First-principles data

formula  space group  case  functional  result
GePdPtSi  Pmc2_1  ε_[001] = +0.8%, uniaxial  PBEsol  DOS within ~0.2 eV of E_F 0.243 states/eV per atom; ΔE vs. the undeformed cell 0.479 meV atom⁻¹; uniaxial tensile stress (negative in compression) 1.325 GPa
AlGa2O6Sc  R3  biaxially strained by -0.75% in the (0001) plane  PBEsol  directionally averaged hole effective mass (harmonic mean) 2.071 m0; ΔE vs. the undeformed cell 1.741 meV atom⁻¹; ⟨σ_∥⟩ (tension positive) -3.484 GPa
Ag2CuTi  P4/mmm  under 16 GPa  PBE  DOS within ~0.2 eV of E_F 1.830 states/eV per atom; largest atomic spin magnetic moment 0.000 μ_B
SnSiO4  P321  -  r2SCAN  ρ_calc 3.004 g cm⁻³; average nearest-neighbor distance ⟨d_NN⟩ 1.743 Å; lattice parameter along the a axis 5.299 Å; cell parameter along the c axis 9.584 Å; mean distance d_avg of the 4 nearest atoms from the Sn site 1.933 Å